Simulation summary

WY$_{6}$O$_{12}$ (space group No. 148), at 4 GPa
functional: r²SCAN
optical absorption threshold at 10 per micron: 4.047 eV
R(589 nm): 13.57 %
n(589 nm): 2.167
Im(ñ) at 589 nm: 0.000
n(193 nm): 2.432
Im(ñ) at 193 nm: 0.376

PdPt$_{2}$Ta (space group No. 59), +1.6% biaxial strain in the (001) plane
functional: r²SCAN
maximum first-shell bond length around tantalum: 2.829 Å
ε$_{zz}$ (z normal to the (001) plane): -1.339 %

MgZnBa$_{2}$ (space group No. 44)
functional: LDA
D(E) averaged from about 0.2 eV below to about 0.2 eV above E$_{F}$: 0.945 states/eV per atom
average v$_{F}$: 3.494 10⁵ m/s

Zn$_{4}$NiZr$_{5}$ (space group No. 123), +0.8% biaxial strain in the (001) plane
functional: GGA-PBEsol
mean atomic volume: 17.5 Å³ per atom

AlNiTi$_{6}$ (space group No. 200), -1% biaxial strain in the (001) plane
functional: GGA-PBEsol
D(E) averaged from about 0.2 eV below to about 0.2 eV above E$_{F}$: 1.341 states/eV per atom
strain energy per atom: 2.057 meV atom⁻¹
average in-plane normal stress (+ tensile, − compressive): -2.298 GPa

Mo$_{3}$TiSe$_{6}$Te$_{2}$ (space group No. 44), at 8 GPa
functional: LDA
D(E) averaged from about 0.4 eV below to about 0.4 eV above E$_{F}$: 0.398 states/eV per atom

Ru$_{2}$NbV$_{3}$ (space group No. 123), on the lattice of V3NbFe2
functional: GGA-PBEsol
D(E) averaged from about 0.2 eV below to about 0.2 eV above E$_{F}$: 1.000 states/eV per atom

C$_{4}$H$_{10}$N$_{4}$Se$_{2}$ (space group No. 2), at 4 GPa
functional: rVV10
m$_{e}$*: 1.94 m₀

Li$_{6}$PO$_{5}$I (space group No. 216), +1% biaxial strain in the (001) plane
functional: r²SCAN
m$_{e}$*: 0.54 m₀

AgAu$_{4}$Sb (space group No. 12)
functional: GGA-PBEsol
E$_{f}$: 0.01 eV per atom

Tl$_{3}$SbBr$_{6}$ (space group No. 225), on the lattice of Cs3SbBr6
functional: WC
theoretical VBM–CBM gap: 1.22 eV

BaCd2 (space group Imma)
functional: rVV10
remark: doubtful: it includes the strain energy of another functional's geometry
E$_{f}$: -0.38 eV per atom

Pt$_{2}$HfS$_{6}$ (space group No. 162)
functional: rev-vdW-DF2
harmonic mean of the directional hole effective masses: 0.693 m₀
Voigt–Reuss–Hill shear modulus: 12.78 GPa
Hill Young's modulus E$_{H}$: 34.29 GPa
c$_{11}$: 111.8 GPa
c$_{12}$: 41.13 GPa

GeSn$_{5}$C$_{2}$ (space group No. 6)
functional: r²SCAN
remark: doubtful: the k-mesh, or the interpolation on it, may be too coarse
D(E) averaged from about 0.2 eV below to about 0.2 eV above E$_{F}$: 0.411 states/eV per atom

ZnLiRbTe$_{2}$ (space group No. 119)
functional: PET-OMAD-S (machine-learned potential)
c$_{44}$: 10.55 GPa
Voigt-Reuss-Hill Poisson ratio ν$_{VRH}$: 0.260
polycrystalline P-wave velocity: 2.924 km s⁻¹
S-wave velocity of the polycrystalline material: 1.664 km s⁻¹
θ$_{D}$^el: 180.0 K

Sn$_{2}$Co$_{2}$Cu (space group No. 51), +1.6% biaxial strain in the (100) plane
functional: TASK
D(E) averaged from about 0.2 eV below to about 0.2 eV above E$_{F}$: 0.580 states/eV per atom
spin polarization around the Fermi energy: -42.36 %
highest spin moment of any atom: 1.156 μ_B